At the TM level, a Ni-for-Sn substitution (Ni<sub>Sn</sub>) in stannite copper cadmium tin selenide (I-42m, No. 121) (substitution level 1/4) (remark: doubtful: it includes the strain energy of another functional's geometry) shows a ΔE<sub>sub</sub> of 1.36 eV. According to DFT-PBEsol, a Ca-for-Pd substitution (Ca<sub>Pd</sub>) in Ta-Pd compound TaPd (P4/nmm, No. 129) (substitution level 1/16) has a ΔE<sub>sub</sub> of 3.08 eV. According to DFT (r2SCAN), Zr substituting for Hf in Hf2TiTaN (P4/mmm) (1 in 12) has a ΔE<sub>sub</sub> of 0.04 eV. According to DFT-PBEsol, a Pb-for-In substitution (Pb<sub>In</sub>) in Au-Zn-In compound Au<sub>2</sub>Zn<sub>2</sub>In (I4/mmm, No. 139) (substitution level 1/5) has a ΔE<sub>sub</sub> of 0.02 eV. According to DFT-PBEsol, a B-for-Si substitution (B<sub>Si</sub>) (site 5 of 8) in Si<sub>8</sub>Ge<sub>3</sub>Sn<sub>5</sub> (P1, No. 1) (substitution level 1/16) has a ΔE<sub>sub</sub> of 0.62 eV. At the PET-OMat-S (machine-learned potential) level, an As-for-Ge substitution (As<sub>Ge</sub>) in rubidium cadmium germanide Rb<sub>2</sub>CdGe (Cmcm, No. 63) (substitution level 1/8) shows a ΔE<sub>sub</sub> of -0.69 eV. According to hybrid DFT (HSE06), Hg substituting for Zn (site 2 of 2) in beta-ZnP2 (P21/c) (1 in 16) (remark: doubtful: the cell isn't fully relaxed) has a ΔE<sub>sub</sub> of 0.90 eV. According to DFT (r2SCAN), Ca substituting for La in La2ZrO5 (Cmcm) (1 in 8) has a ΔE<sub>sub</sub> of 3.73 eV. At the DFT-PBEsol level, a Ga-for-In substitution (Ga<sub>In</sub>) in Mg-Ag-In compound Mg<sub>4</sub>Ag<sub>3</sub>In (P4/mmm, No. 123) (substitution level 1/4) shows a ΔE<sub>sub</sub> of -0.09 eV. At the r2SCAN+rVV10 level, Nb substituting for Cd in Cu2CdSiS4 (Pmn21) (1 in 4) shows a ΔE<sub>sub</sub> of 1.70 eV. According to rev-vdW-DF2, an I-for-Se substitution (I<sub>Se</sub>) (6-fold site) in Sb<sub>2</sub>SeTe<sub>2</sub> (P-1, No. 2) (substitution level 1/6) (remark: doubtful: it includes the strain energy of another functional's geometry) has a ΔE<sub>sub</sub> of 0.22 eV. At the PET-OMat-S (machine-learned potential) level, a Cu-for-Co substitution (Cu<sub>Co</sub>) in Co-Ni-Ga compound Co<sub>2</sub>NiGa<sub>3</sub> (P4/mmm, No. 123) (substitution level 1/8) shows a ΔE<sub>sub</sub> of 0.63 eV.